Calculated properties

Within G0W0 from HSE06, TlAsTe2 (R-3m) (start: HSE06) is found to have a min. Eg^dir (G0W0, HSE06 start) of 0.65 eV and a minimum direct gap minus fundamental gap (G0W0 on HSE06) of 0.20 eV.
HfGeTe4 (Pmn2_1) (start: HSE06) was studied in G0W0 from HSE06, where its min. Eg^dir (G0W0, HSE06 start) equals 1.34 eV and its minimum direct gap minus fundamental gap (G0W0 on HSE06) equals 0.11 eV.
Within G0W0 from HSE06, AcN (Fm-3m) (start: HSE06) is found to have a min. Eg^dir (G0W0, HSE06 start) of 0.82 eV and a minimum direct gap minus fundamental gap (G0W0 on HSE06) of 0.00 eV.
Within G0W0 from HSE06, PNO4 (P21/c) (start: HSE06) is found to have a min. Eg^dir (G0W0, HSE06 start) of 5.92 eV and a minimum direct gap minus fundamental gap (G0W0 on HSE06) of 0.00 eV.
Within G0W0 from HSE06, antifluorite Mg2Sn (Fm-3m) (start: HSE06) is found to have a min. Eg^dir (G0W0, HSE06 start) of 2.12 eV and a minimum direct gap minus fundamental gap (G0W0 on HSE06) of 1.64 eV. In the lab, it shows a smallest direct gap of 1.2 eV.